First-principles data

Ru$_{2}$Ge in P6$_{3}$/mmc by BEEF-vdW => volume per atom 14.4 Å³/atom